First-principles data

[LAK on r2SCAN geometries] GaAs (F-43m) with a substitutional antimony concentration of 1.4×10²¹ cm⁻³ (6.25% of the arsenic sublattice), neutral dopants in a periodic supercell, undoped r2SCAN lattice parameters, without SOC (remark: not checked against measurements): energy separation of the L valley from the lowest conduction band minimum in the undoped crystal = 0.276 eV, L-valley energy shift with respect to the CB edge due to doping = -0.034 eV
[LAK on r2SCAN geometries] Si-site-doped SiGe (F-43m) with 3.7×10²⁰ V atoms per cm³ (1.56% of that sublattice), ordered alloy phase, periodic dopants in the neutral charge state, undoped r2SCAN lattice vectors, spin-orbit effects omitted (remark: not checked against measurements): energy separation of the L valley from the lowest conduction band minimum in the undoped crystal = 0.451 eV, L-valley energy shift with respect to the CB edge due to doping = -0.011 eV